DFT results

formula	symmetry	method	formation enthalpy [eV/atom]	experiment
MnFeGe	Pnma	r2SCAN meta-GGA	-0.16	-
VPbF6	Fm-3m, no. 225	r2SCAN+U	-2.85	-
MoFeLa2O6	P21/c, no. 14	r2SCAN meta-GGA	-2.81	-
LaRh5Si3	Cmcm	r2SCAN meta-GGA	-0.89	-
Ga2PdTm	Cmcm, no. 63	DFT (PBE)	-0.79	-
Fe4NdP12	Im-3, no. 204	DFT (PBE)	-0.63	-
PdSeCl	C2/m, no. 12	r2SCAN+rVV10	-0.53	-
Tl2S	Fd-3m	r2SCAN+rVV10	-0.41	Tl2S (R-3): formation enthalpy -22.7 kcal/mol, or -0.328 eV/atom (298 K)
Ti4CoBi2	I4/mcm	DFT (PBE)	-0.33	-
RuNiNaO4	P-1, no. 2	r2SCAN+U	-1.39	-
WLaN3	C2/m, no. 12	r2SCAN meta-GGA	-1.12	-
ReTa3Te2	P4mm, no. 99	r2SCAN+rVV10	-0.18	-
Ni6U2O11	I4/mmm	r2SCAN+U	-2.07	-
MnCs3O4	I-42m, no. 121	DFT (PBE)	-1.65	-
PbV3O6(PO4)	Pna21	r2SCAN+U	-2.32	-
CaPtC2N2	Immm, no. 71	r2SCAN meta-GGA	-0.45	-
Al2Se3	Cc, no. 9	HSEsol	-0.98	formation enthalpy -566.9 kJ/mol (monoclinic, 298.15 K)
Cu4Mn7O16	C2/m	r2SCAN meta-GGA	-1.65	-
PtPdBr4	P-1, no. 2	r2SCAN+rVV10	-0.33	-
BC8N	R3m, no. 160	r2SCANh	-0.10	-
Hf4AsTe3	P-6m2	r2SCAN meta-GGA	-0.84	-
Mn4O2I3Br	Amm2, no. 38	r2SCAN meta-GGA	-1.24	-
Ni2VLiSb2	R3m, no. 160	DFT (PBEsol)	-0.38	-
ErAu	Pm-3m	r2SCAN meta-GGA	-0.96	-